Computed values

Hf2SiGeO8 in I-4m2 by SevenNet-0 (machine-learned potential) -> E_f -2.92 eV/atom
tetragonal intermetallic Cu4Al in I4/m, no. 87, (100) face, 8.6 Å thick by r²SCAN -> avg. NN distance rNN 2.481 Å, distance between the top and bottom atomic planes of the slab 7.677 Å, closest atom–atom distance 2.412 Å